DFT results

Task: estimate the r²SCAN-D4//ωB97X-D3(BJ) result for gas-phase dissociative attachment (e + ZnCl$_{2}$(PH$_{3}$) → Cl + ZnCl(PH$_{3}$)⁻, anion made up of weakly associated fragments) (remark: not checked against measurements).
Answer: thermochemical threshold energy at 0 K 2.61 eV

Q: What does HSE06 (relaxed in HSE06) give for self-trapped holes (a peroxide at charge +2) in amorphous In-Ga-Zn oxide (In:Ga:Zn = 1:2:1) (mean over sites at the top of the valence band, Fermi level at the conduction band minimum, against the perfect film) (remark: a learned potential made the glass; not checked against measurements, and a related check on crystals missed)?
A: The formation energy (charge +2) is 3.67 eV and the formation energy (charge +1) is 2.22 eV.

Q: What does ωB97M-V//PBE0-D3(BJ) give for the gas-phase reaction TiCp2Me2 + H2O → TiCp2Me(OH) + CH4 (remark: not checked against measurements; the barrier from the reactants' complex may be much higher)?
A: The activation enthalpy at 298 K (one step, from separated reactants) is 89.9 kJ/mol, the Gibbs energy of activation at 298 K and 1 bar (one step, from separated reactants) is 139 kJ/mol, the Gibbs energy of activation at 500 K and 1 bar (one step, from separated reactants) is 172 kJ/mol and the Gibbs energy of activation at 700 K and 1 bar (one step, from separated reactants) is 206 kJ/mol.

Q: What does PBEsol give for wurtzite-type GaN with magnesium substituted on 6.25% and molybdenum on 2.08% of the cation sites (zero external stress, random alloy modelled by one Ga$_{44}$Mg$_{3}$MoN$_{48}$ SQS) (remark: not checked against measurements)?
A: The electromechanical coupling kt² is 1.8 %.

Task: estimate the PBEsol result for the band of the antisymmetric C-H stretch of CH3 bonded to N (the higher in wavenumber of 2 such; 6 modes per cell) at the reacting site after the step O-H* + SiMe2(NMe2)2 → O-SiMe(NMe2)2* + CH4 on α-cristobalite SiO2(101) with 4.9 single silanols per nm² (1.6 nm² cell) (remark: the product may have lower forms).
Answer: mean length of the stretching bonds 1.104 Å

Task: estimate the LDA result for Al-doped rutile TiO$_{2}$ with 1 Al replacing Ti and 1 interstitial H per 8 formula units (stress-free P1 cell, most stable atomic arrangement found, axes from the ideal rutile unit cell (a ≤ b)) (remark: the same calculation in PBEsol on the r2SCAN+rVV10 structure missed its lab check).
Answer: optical permittivity along a 6.52, optical permittivity along b 6.62 and optical permittivity along c 7.57

Q: What does HISS give for oxygen vacancy in 1:1:4 amorphous In-Ga-Zn oxide (In:Ga:Zn cation ratio) (remark: a learned potential made the glass; not checked against measurements; in r2SCAN it would probably ionise first at most sites; a larger cell would probably lower r2SCAN's barrier at most sites)?
A: The standard deviation over sites of the lowest single-hop barrier (charge 0, the vacancy moves) is 0.48 eV.

Task: estimate the ωB97M-V without VV10//ωB97X-D3(BJ) result for gaseous ZrMeCl2 (name: dichloro(methyl)zirconium).
Answer: dipole moment 1.45 D